Calculated properties

Ta₄Ti₂C₃Sb₃ in C2/c, #15
functional: r2SCAN
Ti-site Vzz: 0.78 ×10²¹ V/m²
asymmetry parameter η of the Ti EFG tensor: 0.22
magnitude of CQ(Ti): 4.68 MHz
highest ν_NQR(Ti): 0.998 MHz

BiTlK₂F₆ in R3, #146
functional: r2SCAN
Tl-site Vzz: -0.74 ×10²¹ V/m²
asymmetry parameter η of the Tl EFG tensor: 0.00
Bi-site Vzz: -16.3 ×10²¹ V/m²
asymmetry parameter η of the Bi EFG tensor: 0.00
magnitude of CQ(Bi): 167 MHz
highest ν_NQR(Bi): 27.8 MHz

RhSrP in P2₁3, #198
functional: r2SCAN
Sr-site Vzz: -1.99 ×10²¹ V/m²
asymmetry parameter η of the Sr EFG tensor: 0.00
magnitude of CQ(Sr): 14.7 MHz
highest ν_NQR(Sr): 2.44 MHz
Rh-site Vzz: 6.40 ×10²¹ V/m²
asymmetry parameter η of the Rh EFG tensor: 0.00

ZnSr₂Si₃ in Fmmm, #69
functional: r2SCAN
Zn-site Vzz: 4.20 ×10²¹ V/m²
asymmetry parameter η of the Zn EFG tensor: 0.08
magnitude of CQ(Zn): 12.4 MHz
highest ν_NQR(Zn): 3.71 MHz

C₅H₉NO₂PbS in P2₁, #4
functional: r2SCAN+rVV10
N-site Vzz: -5.96 ×10²¹ V/m²
asymmetry parameter η of the N EFG tensor: 0.50
magnitude of CQ(N): 2.95 MHz
highest ν_NQR(N): 2.58 MHz
Pb-site Vzz: -29.6 ×10²¹ V/m²
asymmetry parameter η of the Pb EFG tensor: 0.09

TaRhGaO₆ in P4₂nm, #102
functional: r2SCAN
Ta-site Vzz: 11.8 ×10²¹ V/m²
asymmetry parameter η of the Ta EFG tensor: 0.34
magnitude of CQ(Ta): 904 MHz
highest ν_NQR(Ta): 191 MHz

GaZn₁₆Mg₂ in R3m, #160
functional: r2SCAN
Ga-site Vzz: -3.62 ×10²¹ V/m²
asymmetry parameter η of the Ga EFG tensor: 0.00
magnitude of CQ(Ga): 15.0 MHz
highest ν_NQR(Ga): 7.49 MHz

C₁₄H₈Br₂O₂ in P2₁2₁2, #18
functional: r2SCAN+rVV10
O-site Vzz: -17.6 ×10²¹ V/m²
asymmetry parameter η of the O EFG tensor: 0.28
magnitude of CQ(O): 10.9 MHz
highest ν_NQR(O): 3.22 MHz
Br-site Vzz: 72.5 ×10²¹ V/m²
asymmetry parameter η of the Br EFG tensor: 0.10

AgHg2GaSe4 in I-42m
functional: r2SCAN+rVV10
Se-site Vzz: -13.1 ×10²¹ V/m²
asymmetry parameter η of the Se EFG tensor: 0.67

La3CoGe2 in Pnma
functional: r2SCAN
Co-site Vzz: 7.81 ×10²¹ V/m²
asymmetry parameter η of the Co EFG tensor: 0.08
magnitude of CQ(Co): 79.3 MHz
highest ν_NQR(Co): 17.0 MHz

NiNb₃N in Cmcm, #63
functional: r2SCAN
Ni-site Vzz: -5.67 ×10²¹ V/m²
asymmetry parameter η of the Ni EFG tensor: 0.47
magnitude of CQ(Ni): 22.2 MHz
highest ν_NQR(Ni): 11.5 MHz
N-site Vzz: -0.87 ×10²¹ V/m²
asymmetry parameter η of the N EFG tensor: 0.80

Li2PaTiSe4 in P2/m
functional: r2SCAN
Ti-site Vzz: -4.27 ×10²¹ V/m²
asymmetry parameter η of the Ti EFG tensor: 0.04
magnitude of CQ(Ti): 25.5 MHz
highest ν_NQR(Ti): 5.47 MHz

LaNi4Pt in Cmmm
functional: r2SCAN
La-site Vzz: 6.91 ×10²¹ V/m²
asymmetry parameter η of the La EFG tensor: 0.65
magnitude of CQ(La): 34.4 MHz
highest ν_NQR(La): 7.05 MHz

Mn2Co6C in Fm-3m
functional: r2SCAN
Mn-site Vzz: 0.00 ×10²¹ V/m²
Co-site Vzz: -0.61 ×10²¹ V/m²
asymmetry parameter η of the Co EFG tensor: 0.00
magnitude of CQ(Co): 6.21 MHz
highest ν_NQR(Co): 1.33 MHz
C-site Vzz: 0.00 ×10²¹ V/m²

TaSrS₃ in Pnma, #62
functional: r2SCAN
Sr-site Vzz: 2.14 ×10²¹ V/m²
asymmetry parameter η of the Sr EFG tensor: 0.89
magnitude of CQ(Sr): 15.8 MHz
highest ν_NQR(Sr): 2.46 MHz
Ta-site Vzz: -14.1 ×10²¹ V/m²
asymmetry parameter η of the Ta EFG tensor: 0.42

YPdSb in P63mc
functional: r2SCAN
Sb-site Vzz: 6.64 ×10²¹ V/m²
asymmetry parameter η of the Sb EFG tensor: 0.00
magnitude of CQ(Sb): 87.2 MHz
highest ν_NQR(Sb): 26.1 MHz

SrSnS3 in R-3
functional: r2SCAN+rVV10
Sr-site Vzz: 0.86 ×10²¹ V/m²
asymmetry parameter η of the Sr EFG tensor: 0.00
magnitude of CQ(Sr): 6.35 MHz
highest ν_NQR(Sr): 1.06 MHz
Sn-site Vzz: -0.55 ×10²¹ V/m²
asymmetry parameter η of the Sn EFG tensor: 0.00

LaCa₂BaTe₄ in P2/m, #10
functional: r2SCAN+rVV10
Ba-site Vzz: -1.22 ×10²¹ V/m²
asymmetry parameter η of the Ba EFG tensor: 0.67
magnitude of CQ(Ba): 6.95 MHz
highest ν_NQR(Ba): 3.73 MHz
La-site Vzz: -1.27 ×10²¹ V/m²
asymmetry parameter η of the La EFG tensor: 0.28

AlPd₂Sc in P6₃/mmc, #194
functional: r2SCAN
Sc-site Vzz: -2.68 ×10²¹ V/m²
asymmetry parameter η of the Sc EFG tensor: 0.00
magnitude of CQ(Sc): 14.2 MHz
highest ν_NQR(Sc): 3.05 MHz
Pd-site Vzz: -4.62 ×10²¹ V/m²
asymmetry parameter η of the Pd EFG tensor: 0.00

C8H10N8O2 in P21/c
functional: r2SCAN+rVV10
O-site Vzz: -13.7 ×10²¹ V/m²
asymmetry parameter η of the O EFG tensor: 0.72
magnitude of CQ(O): 8.50 MHz
highest ν_NQR(O): 2.35 MHz

TiZr₄ScSi₄ in P4/m, #83
functional: r2SCAN
Si-site Vzz: 2.16 ×10²¹ V/m²
asymmetry parameter η of the Si EFG tensor: 0.16

Cs2Rb2V2O7 in C2/m
functional: r2SCAN
Cs-site Vzz: -5.57 ×10²¹ V/m²
asymmetry parameter η of the Cs EFG tensor: 0.46
magnitude of CQ(Cs): 0.462 MHz
highest ν_NQR(Cs): 0.097 MHz
V-site Vzz: 4.02 ×10²¹ V/m²
asymmetry parameter η of the V EFG tensor: 0.29

TcAlLi₄O₆ in C2, #5
functional: r2SCAN
Al-site Vzz: 0.79 ×10²¹ V/m²
asymmetry parameter η of the Al EFG tensor: 0.35
magnitude of CQ(Al): 2.80 MHz
highest ν_NQR(Al): 0.820 MHz
Tc-site Vzz: -11.0 ×10²¹ V/m²
asymmetry parameter η of the Tc EFG tensor: 0.45

K₃IBrCl in P2₁/m, #11
functional: r2SCAN+rVV10
I-site Vzz: 1.66 ×10²¹ V/m²
asymmetry parameter η of the I EFG tensor: 0.05
magnitude of CQ(I): 27.7 MHz
highest ν_NQR(I): 8.29 MHz
Br-site Vzz: 1.72 ×10²¹ V/m²
asymmetry parameter η of the Br EFG tensor: 0.83

In₂PdMg₄ in Cmmm, #65
functional: r2SCAN
Pd-site Vzz: -2.86 ×10²¹ V/m²
asymmetry parameter η of the Pd EFG tensor: 0.38
magnitude of CQ(Pd): 45.7 MHz
highest ν_NQR(Pd): 13.4 MHz
In-site Vzz: -7.92 ×10²¹ V/m²
asymmetry parameter η of the In EFG tensor: 0.83

V₄RhS₈ in P1̄, #2
functional: r2SCAN
Rh-site Vzz: -3.16 ×10²¹ V/m²
asymmetry parameter η of the Rh EFG tensor: 0.96

Sn₂CuPr in Cmcm, #63
functional: r2SCAN
Cu-site Vzz: -0.62 ×10²¹ V/m²
asymmetry parameter η of the Cu EFG tensor: 0.79
magnitude of CQ(Cu): 3.29 MHz
highest ν_NQR(Cu): 1.81 MHz

Ru₅Hf₂GeB₂ in P4/mbm, #127
functional: r2SCAN
Hf-site Vzz: -11.8 ×10²¹ V/m²
asymmetry parameter η of the Hf EFG tensor: 0.27
magnitude of CQ(Hf): 963 MHz
highest ν_NQR(Hf): 205 MHz
Ge-site Vzz: 6.83 ×10²¹ V/m²
asymmetry parameter η of the Ge EFG tensor: 0.00

PbHS in P2₁/c, #14
functional: r2SCAN+rVV10
Pb-site Vzz: -28.6 ×10²¹ V/m²
asymmetry parameter η of the Pb EFG tensor: 0.04
H-site Vzz: 3.03 ×10²¹ V/m²
asymmetry parameter η of the H EFG tensor: 0.00
magnitude of CQ(H): 0.209 MHz
highest ν_NQR(H): 0.157 MHz

Hf3PdPt2In2Al in Amm2
functional: r2SCAN
Pd-site Vzz: 7.27 ×10²¹ V/m²
asymmetry parameter η of the Pd EFG tensor: 0.10
magnitude of CQ(Pd): 116 MHz
highest ν_NQR(Pd): 34.7 MHz
In-site Vzz: 5.70 ×10²¹ V/m²
asymmetry parameter η of the In EFG tensor: 0.85

Zr₂EuLaO₇ in Imma, #74
functional: r2SCAN
La-site Vzz: -11.9 ×10²¹ V/m²
asymmetry parameter η of the La EFG tensor: 0.00
magnitude of CQ(La): 59.5 MHz
highest ν_NQR(La): 12.8 MHz

Sn₃Rh₄Y in R3̄m, #166
functional: r2SCAN
Y-site Vzz: -3.45 ×10²¹ V/m²
asymmetry parameter η of the Y EFG tensor: 0.00